vdW-DF-C09 run on Ga₈Se₇Te [P3m1, no. 156] finished: hole effective mass (harmonic mean over directions) = 0.271 m_0
PBE run on Br₃I₃Na₂Sn [Fmm2, no. 42] (remark: doubtful) finished: hole effective mass (harmonic mean over directions) = 1.165 m_0
r2SCAN+D3(BJ) run on beta-Ge3N4 [P63/m] (remark: doubtful) finished: hole effective mass (harmonic mean over directions) = 6.225 m_0
WC run on rutile-type CaCl₂, at 3 GPa finished: hole effective mass (harmonic mean over directions) = 1.949 m_0
PBEsol run on rubidium gold copper oxide (Rb₂AuCuO₂) [C2/m, no. 12] (remark: doubtful) finished: hole effective mass (harmonic mean over directions) = 0.554 m_0
PBE run on NaLiH2 [P4/mmm], -1% biaxial strain in the (001) plane finished: hole effective mass (harmonic mean over directions) = 0.680 m_0, strain energy per atom = 0.472 meV atom⁻¹, ⟨σ∥⟩ (tension positive) = -0.677 GPa
PBE+D3(BJ) run on indium telluride (InTe) [P6₃/mmc, no. 194] (remark: doubtful: the gap is so narrow that the bands may be inverted) finished: hole effective mass (harmonic mean over directions) = 0.096 m_0 [observed: InTe (tetragonal, I4/mcm): hole mass = 0.26 m_e]
PBE run on Sr2ZrPbO6 [C2/m], on the lattice of Sr2ZrSnO6 (remark: doubtful) finished: hole effective mass (harmonic mean over directions) = 0.940 m_0